Within Boltzmann equation in PET-OMat, on a structure that the potential relaxed and DFT didn't, Ni3B2O6 (Pnnm) (temperature: 300) is found to have a relative coherence contribution to the lattice thermal conductivity at 300 K (BTE, machine-learned potential) of 4.00 %, a MLIP-BTE ratio of four-phonon to total scattering for heat-conducting modes at T = 300 K of 4.0 %, a cutoff MFP giving half of the total lattice thermal conductivity at 300 K by the BTE with a machine-learned force field of 38.0 nm, a lattice thermal conductivity along the a axis at 300 K from the Boltzmann transport equation with a machine learning interatomic potential of 10.08 W m-1 K-1, a BTE-calculated LTC along the b axis at 300 K using a machine-learning force field (MLFF) of 9.14 W m-1 K-1 and a κ_L along c at 300 K (MLIP-BTE) of 9.09 W m-1 K-1.

HgCd3Se4 (P-43m) (temperature: 300) was studied in Boltzmann equation in PET-MAD, on a structure that the potential relaxed and DFT didn't, where its relative coherence contribution to the lattice thermal conductivity at 300 K (BTE, machine-learned potential) equals 9.15 %, its MLIP-BTE ratio of four-phonon to total scattering for heat-conducting modes at T = 300 K equals 43.0 %, its cutoff MFP giving half of the total lattice thermal conductivity at 300 K by the BTE with a machine-learned force field equals 8.9 nm, its lattice thermal conductivity along the a axis at 300 K from the Boltzmann transport equation with a machine learning interatomic potential equals 1.06 W m-1 K-1, its BTE-calculated LTC along the b axis at 300 K using a machine-learning force field (MLFF) equals 1.06 W m-1 K-1 and its κ_L along c at 300 K (MLIP-BTE) equals 1.06 W m-1 K-1.

Cu6HfO8 (Fm-3m) (temperature: 300, grain: 50) was studied in Boltzmann equation in PET-OMat, on a structure that the potential relaxed and DFT didn't, where its relative coherence contribution to the lattice thermal conductivity at 300 K (BTE, machine-learned potential) equals 3.59 %, its MLIP-BTE ratio of four-phonon to total scattering for heat-conducting modes at T = 300 K equals 6.4 %, its cutoff MFP giving half of the total lattice thermal conductivity at 300 K by the BTE with a machine-learned force field equals 64.4 nm, its lattice thermal conductivity along the a axis at 300 K from the Boltzmann transport equation with a machine learning interatomic potential equals 8.41 W m-1 K-1, its BTE-calculated LTC along the b axis at 300 K using a machine-learning force field (MLFF) equals 8.41 W m-1 K-1 and its κ_L along c at 300 K (MLIP-BTE) equals 8.41 W m-1 K-1.

Within Boltzmann equation in PET-MAD, on a structure that the potential relaxed and DFT didn't, K2Mg4SiAs2 (I4/mmm) (temperature: 300) is found to have a relative coherence contribution to the lattice thermal conductivity at 300 K (BTE, machine-learned potential) of 3.77 %, a MLIP-BTE ratio of four-phonon to total scattering for heat-conducting modes at T = 300 K of 11.7 %, a cutoff MFP giving half of the total lattice thermal conductivity at 300 K by the BTE with a machine-learned force field of 26.7 nm, a lattice thermal conductivity along the a axis at 300 K from the Boltzmann transport equation with a machine learning interatomic potential of 6.04 W m-1 K-1, a BTE-calculated LTC along the b axis at 300 K using a machine-learning force field (MLFF) of 6.04 W m-1 K-1 and a κ_L along c at 300 K (MLIP-BTE) of 1.63 W m-1 K-1.

Within Boltzmann equation in PET-MAD, on a structure that the potential relaxed and DFT didn't, CsVTeO6 (Pnma) (temperature: 300) is found to have a relative coherence contribution to the lattice thermal conductivity at 300 K (BTE, machine-learned potential) of 15.61 %, a MLIP-BTE ratio of four-phonon to total scattering for heat-conducting modes at T = 300 K of 7.8 %, a cutoff MFP giving half of the total lattice thermal conductivity at 300 K by the BTE with a machine-learned force field of 9.0 nm, a lattice thermal conductivity along the a axis at 300 K from the Boltzmann transport equation with a machine learning interatomic potential of 3.13 W m-1 K-1, a BTE-calculated LTC along the b axis at 300 K using a machine-learning force field (MLFF) of 4.15 W m-1 K-1 and a κ_L along c at 300 K (MLIP-BTE) of 3.27 W m-1 K-1.

Within Boltzmann equation in PET-MAD, on a structure that the potential relaxed and DFT didn't, NbSbO5 (C2) (temperature: 300) is found to have a relative coherence contribution to the lattice thermal conductivity at 300 K (BTE, machine-learned potential) of 3.00 %, a MLIP-BTE ratio of four-phonon to total scattering for heat-conducting modes at T = 300 K of 3.0 %, a cutoff MFP giving half of the total lattice thermal conductivity at 300 K by the BTE with a machine-learned force field of 46.7 nm, a lattice thermal conductivity along the a axis at 300 K from the Boltzmann transport equation with a machine learning interatomic potential of 8.55 W m-1 K-1, a BTE-calculated LTC along the b axis at 300 K using a machine-learning force field (MLFF) of 11.07 W m-1 K-1 and a κ_L along c at 300 K (MLIP-BTE) of 12.62 W m-1 K-1.

Within Boltzmann equation in PET-OMat, on a structure that the potential relaxed and DFT didn't, Ba6HgMn4O15 (R32) (temperature: 300) is found to have a relative coherence contribution to the lattice thermal conductivity at 300 K (BTE, machine-learned potential) of 37.22 %, a MLIP-BTE ratio of four-phonon to total scattering for heat-conducting modes at T = 300 K of 13.2 %, a cutoff MFP giving half of the total lattice thermal conductivity at 300 K by the BTE with a machine-learned force field of 9.6 nm, a lattice thermal conductivity along the a axis at 300 K from the Boltzmann transport equation with a machine learning interatomic potential of 0.94 W m-1 K-1, a BTE-calculated LTC along the b axis at 300 K using a machine-learning force field (MLFF) of 0.94 W m-1 K-1 and a κ_L along c at 300 K (MLIP-BTE) of 1.57 W m-1 K-1.

Within Boltzmann equation in PET-MAD, on a structure that the potential relaxed and DFT didn't, Cs2NaP3O9 (P2_13) (temperature: 300) is found to have a relative coherence contribution to the lattice thermal conductivity at 300 K (BTE, machine-learned potential) of 53.00 %, a MLIP-BTE ratio of four-phonon to total scattering for heat-conducting modes at T = 300 K of 13.0 %, a cutoff MFP giving half of the total lattice thermal conductivity at 300 K by the BTE with a machine-learned force field of 11.1 nm, a lattice thermal conductivity along the a axis at 300 K from the Boltzmann transport equation with a machine learning interatomic potential of 0.41 W m-1 K-1, a BTE-calculated LTC along the b axis at 300 K using a machine-learning force field (MLFF) of 0.41 W m-1 K-1 and a κ_L along c at 300 K (MLIP-BTE) of 0.41 W m-1 K-1.

Within Boltzmann equation in PET-MAD, on a structure that the potential relaxed and DFT didn't, Mg2SeS (P-4m2) (temperature: 300) is found to have a relative coherence contribution to the lattice thermal conductivity at 300 K (BTE, machine-learned potential) of 0.40 %, a MLIP-BTE ratio of four-phonon to total scattering for heat-conducting modes at T = 300 K of 10.1 %, a cutoff MFP giving half of the total lattice thermal conductivity at 300 K by the BTE with a machine-learned force field of 108.8 nm, a lattice thermal conductivity along the a axis at 300 K from the Boltzmann transport equation with a machine learning interatomic potential of 23.53 W m-1 K-1, a BTE-calculated LTC along the b axis at 300 K using a machine-learning force field (MLFF) of 23.53 W m-1 K-1 and a κ_L along c at 300 K (MLIP-BTE) of 18.32 W m-1 K-1.

HfSnO4 (Cmmm) (temperature: 300) was studied in Boltzmann equation in PET-MAD, on a structure that the potential relaxed and DFT didn't, where its relative coherence contribution to the lattice thermal conductivity at 300 K (BTE, machine-learned potential) equals 0.68 %, its MLIP-BTE ratio of four-phonon to total scattering for heat-conducting modes at T = 300 K equals 3.5 %, its cutoff MFP giving half of the total lattice thermal conductivity at 300 K by the BTE with a machine-learned force field equals 69.2 nm, its lattice thermal conductivity along the a axis at 300 K from the Boltzmann transport equation with a machine learning interatomic potential equals 24.72 W m-1 K-1, its BTE-calculated LTC along the b axis at 300 K using a machine-learning force field (MLFF) equals 26.64 W m-1 K-1 and its κ_L along c at 300 K (MLIP-BTE) equals 44.88 W m-1 K-1.

Cs2ZrO3 (Cmcm) (temperature: 300) was studied in Boltzmann equation in PET-MAD, on a structure that the potential relaxed and DFT didn't, where its relative coherence contribution to the lattice thermal conductivity at 300 K (BTE, machine-learned potential) equals 12.20 %, its MLIP-BTE ratio of four-phonon to total scattering for heat-conducting modes at T = 300 K equals 19.2 %, its cutoff MFP giving half of the total lattice thermal conductivity at 300 K by the BTE with a machine-learned force field equals 3.6 nm, its lattice thermal conductivity along the a axis at 300 K from the Boltzmann transport equation with a machine learning interatomic potential equals 0.77 W m-1 K-1, its BTE-calculated LTC along the b axis at 300 K using a machine-learning force field (MLFF) equals 0.92 W m-1 K-1 and its κ_L along c at 300 K (MLIP-BTE) equals 3.22 W m-1 K-1.

Within Boltzmann equation in PET-MAD, on a structure that the potential relaxed and DFT didn't, LiCuO2 (C2/m) (temperature: 300) is found to have a relative coherence contribution to the lattice thermal conductivity at 300 K (BTE, machine-learned potential) of 2.55 %, a MLIP-BTE ratio of four-phonon to total scattering for heat-conducting modes at T = 300 K of 14.7 %, a cutoff MFP giving half of the total lattice thermal conductivity at 300 K by the BTE with a machine-learned force field of 13.4 nm, a lattice thermal conductivity along the a axis at 300 K from the Boltzmann transport equation with a machine learning interatomic potential of 4.32 W m-1 K-1, a BTE-calculated LTC along the b axis at 300 K using a machine-learning force field (MLFF) of 30.41 W m-1 K-1 and a κ_L along c at 300 K (MLIP-BTE) of 4.97 W m-1 K-1.

SrCu6O4 (Pbcn) (temperature: 300) was studied in Boltzmann equation in PET-MAD, on a structure that the potential relaxed and DFT didn't, where its relative coherence contribution to the lattice thermal conductivity at 300 K (BTE, machine-learned potential) equals 31.61 %, its MLIP-BTE ratio of four-phonon to total scattering for heat-conducting modes at T = 300 K equals 16.5 %, its cutoff MFP giving half of the total lattice thermal conductivity at 300 K by the BTE with a machine-learned force field equals 3.5 nm, its lattice thermal conductivity along the a axis at 300 K from the Boltzmann transport equation with a machine learning interatomic potential equals 0.95 W m-1 K-1, its BTE-calculated LTC along the b axis at 300 K using a machine-learning force field (MLFF) equals 1.23 W m-1 K-1 and its κ_L along c at 300 K (MLIP-BTE) equals 1.42 W m-1 K-1.

Al2O3 (C2/m) (temperature: 300) was studied in Boltzmann equation in PET-MAD, on a structure that the potential relaxed and DFT didn't, where its relative coherence contribution to the lattice thermal conductivity at 300 K (BTE, machine-learned potential) equals 1.22 %, its MLIP-BTE ratio of four-phonon to total scattering for heat-conducting modes at T = 300 K equals 3.3 %, its cutoff MFP giving half of the total lattice thermal conductivity at 300 K by the BTE with a machine-learned force field equals 43.6 nm, its lattice thermal conductivity along the a axis at 300 K from the Boltzmann transport equation with a machine learning interatomic potential equals 25.64 W m-1 K-1, its BTE-calculated LTC along the b axis at 300 K using a machine-learning force field (MLFF) equals 45.55 W m-1 K-1 and its κ_L along c at 300 K (MLIP-BTE) equals 36.64 W m-1 K-1. In experiments on Al2O3 (corundum, R-3c), the thermal conductivity is 0.3 W/(cm K) (in the basal plane, 298 K). In experiments on Al2O3 (α (sapphire), R-3c), the thermal conductivity is 35 W/(m K) (single crystal, along c).

Within Boltzmann equation in PET-MAD, on a structure that the potential relaxed and DFT didn't, MgCd2V2O8 (P2_1/c) (temperature: 300) is found to have a relative coherence contribution to the lattice thermal conductivity at 300 K (BTE, machine-learned potential) of 52.50 %, a MLIP-BTE ratio of four-phonon to total scattering for heat-conducting modes at T = 300 K of 13.8 %, a cutoff MFP giving half of the total lattice thermal conductivity at 300 K by the BTE with a machine-learned force field of 3.1 nm, a lattice thermal conductivity along the a axis at 300 K from the Boltzmann transport equation with a machine learning interatomic potential of 1.05 W m-1 K-1, a BTE-calculated LTC along the b axis at 300 K using a machine-learning force field (MLFF) of 1.15 W m-1 K-1 and a κ_L along c at 300 K (MLIP-BTE) of 1.25 W m-1 K-1.

Within Boltzmann equation in PET-MAD, on a structure that the potential relaxed and DFT didn't, Mg4W3Mo3O16 (P3m1) (temperature: 300) is found to have a relative coherence contribution to the lattice thermal conductivity at 300 K (BTE, machine-learned potential) of 1.78 %, a MLIP-BTE ratio of four-phonon to total scattering for heat-conducting modes at T = 300 K of 2.5 %, a cutoff MFP giving half of the total lattice thermal conductivity at 300 K by the BTE with a machine-learned force field of 81.0 nm, a lattice thermal conductivity along the a axis at 300 K from the Boltzmann transport equation with a machine learning interatomic potential of 17.83 W m-1 K-1, a BTE-calculated LTC along the b axis at 300 K using a machine-learning force field (MLFF) of 17.83 W m-1 K-1 and a κ_L along c at 300 K (MLIP-BTE) of 6.95 W m-1 K-1.

La6WO12 (R-3) (temperature: 300) was studied in Boltzmann equation in PET-MAD, on a structure that the potential relaxed and DFT didn't, where its relative coherence contribution to the lattice thermal conductivity at 300 K (BTE, machine-learned potential) equals 16.00 %, its MLIP-BTE ratio of four-phonon to total scattering for heat-conducting modes at T = 300 K equals 4.0 %, its cutoff MFP giving half of the total lattice thermal conductivity at 300 K by the BTE with a machine-learned force field equals 24.3 nm, its lattice thermal conductivity along the a axis at 300 K from the Boltzmann transport equation with a machine learning interatomic potential equals 2.67 W m-1 K-1, its BTE-calculated LTC along the b axis at 300 K using a machine-learning force field (MLFF) equals 2.67 W m-1 K-1 and its κ_L along c at 300 K (MLIP-BTE) equals 3.37 W m-1 K-1.

Within Boltzmann equation in PET-MAD, on a structure that the potential relaxed and DFT didn't, LuRh3O6 (C2/m) (temperature: 300) is found to have a relative coherence contribution to the lattice thermal conductivity at 300 K (BTE, machine-learned potential) of 1.35 %, a MLIP-BTE ratio of four-phonon to total scattering for heat-conducting modes at T = 300 K of 4.1 %, a cutoff MFP giving half of the total lattice thermal conductivity at 300 K by the BTE with a machine-learned force field of 29.7 nm, a lattice thermal conductivity along the a axis at 300 K from the Boltzmann transport equation with a machine learning interatomic potential of 29.73 W m-1 K-1, a BTE-calculated LTC along the b axis at 300 K using a machine-learning force field (MLFF) of 22.23 W m-1 K-1 and a κ_L along c at 300 K (MLIP-BTE) of 9.99 W m-1 K-1.

Within Boltzmann equation in PET-MAD, on a structure that the potential relaxed and DFT didn't, CsCuO (I4/mmm) (temperature: 300) is found to have a relative coherence contribution to the lattice thermal conductivity at 300 K (BTE, machine-learned potential) of 11.58 %, a MLIP-BTE ratio of four-phonon to total scattering for heat-conducting modes at T = 300 K of 11.4 %, a cutoff MFP giving half of the total lattice thermal conductivity at 300 K by the BTE with a machine-learned force field of 14.5 nm, a lattice thermal conductivity along the a axis at 300 K from the Boltzmann transport equation with a machine learning interatomic potential of 1.17 W m-1 K-1, a BTE-calculated LTC along the b axis at 300 K using a machine-learning force field (MLFF) of 1.17 W m-1 K-1 and a κ_L along c at 300 K (MLIP-BTE) of 1.38 W m-1 K-1.

Within Boltzmann equation in PET-MAD, on a structure that the potential relaxed and DFT didn't, RbCuO (Pnma) (temperature: 300) is found to have a relative coherence contribution to the lattice thermal conductivity at 300 K (BTE, machine-learned potential) of 10.49 %, a MLIP-BTE ratio of four-phonon to total scattering for heat-conducting modes at T = 300 K of 16.6 %, a cutoff MFP giving half of the total lattice thermal conductivity at 300 K by the BTE with a machine-learned force field of 3.7 nm, a lattice thermal conductivity along the a axis at 300 K from the Boltzmann transport equation with a machine learning interatomic potential of 0.83 W m-1 K-1, a BTE-calculated LTC along the b axis at 300 K using a machine-learning force field (MLFF) of 2.77 W m-1 K-1 and a κ_L along c at 300 K (MLIP-BTE) of 0.80 W m-1 K-1.

Within Boltzmann equation in PET-MAD, on a structure that the potential relaxed and DFT didn't, CaLu2O4 (Fd-3m) (temperature: 300) is found to have a relative coherence contribution to the lattice thermal conductivity at 300 K (BTE, machine-learned potential) of 3.45 %, a MLIP-BTE ratio of four-phonon to total scattering for heat-conducting modes at T = 300 K of 4.4 %, a cutoff MFP giving half of the total lattice thermal conductivity at 300 K by the BTE with a machine-learned force field of 149.6 nm, a lattice thermal conductivity along the a axis at 300 K from the Boltzmann transport equation with a machine learning interatomic potential of 13.34 W m-1 K-1, a BTE-calculated LTC along the b axis at 300 K using a machine-learning force field (MLFF) of 13.34 W m-1 K-1 and a κ_L along c at 300 K (MLIP-BTE) of 13.34 W m-1 K-1.

ZrSnO4 (P2/m) (temperature: 300, grain: 20) was studied in Boltzmann equation in PET-MAD, on a structure that the potential relaxed and DFT didn't, where its relative coherence contribution to the lattice thermal conductivity at 300 K (BTE, machine-learned potential) equals 3.74 %, its MLIP-BTE ratio of four-phonon to total scattering for heat-conducting modes at T = 300 K equals 4.7 %, its cutoff MFP giving half of the total lattice thermal conductivity at 300 K by the BTE with a machine-learned force field equals 43.0 nm, its lattice thermal conductivity along the a axis at 300 K from the Boltzmann transport equation with a machine learning interatomic potential equals 15.97 W m-1 K-1, its BTE-calculated LTC along the b axis at 300 K using a machine-learning force field (MLFF) equals 22.88 W m-1 K-1 and its κ_L along c at 300 K (MLIP-BTE) equals 18.34 W m-1 K-1.

Within Boltzmann equation in PET-MAD, on a structure that the potential relaxed and DFT didn't, Rb2BaSiTe4 (P2_12_12_1) (temperature: 300) is found to have a relative coherence contribution to the lattice thermal conductivity at 300 K (BTE, machine-learned potential) of 54.93 %, a MLIP-BTE ratio of four-phonon to total scattering for heat-conducting modes at T = 300 K of 13.3 %, a cutoff MFP giving half of the total lattice thermal conductivity at 300 K by the BTE with a machine-learned force field of 6.3 nm, a lattice thermal conductivity along the a axis at 300 K from the Boltzmann transport equation with a machine learning interatomic potential of 0.24 W m-1 K-1, a BTE-calculated LTC along the b axis at 300 K using a machine-learning force field (MLFF) of 0.26 W m-1 K-1 and a κ_L along c at 300 K (MLIP-BTE) of 0.24 W m-1 K-1.

Within Boltzmann equation in PET-MAD, on a structure that the potential relaxed and DFT didn't, CaGa2Ge2As2 (R-3m) (temperature: 300) is found to have a relative coherence contribution to the lattice thermal conductivity at 300 K (BTE, machine-learned potential) of 2.06 %, a MLIP-BTE ratio of four-phonon to total scattering for heat-conducting modes at T = 300 K of 6.0 %, a cutoff MFP giving half of the total lattice thermal conductivity at 300 K by the BTE with a machine-learned force field of 38.4 nm, a lattice thermal conductivity along the a axis at 300 K from the Boltzmann transport equation with a machine learning interatomic potential of 9.99 W m-1 K-1, a BTE-calculated LTC along the b axis at 300 K using a machine-learning force field (MLFF) of 9.99 W m-1 K-1 and a κ_L along c at 300 K (MLIP-BTE) of 7.37 W m-1 K-1.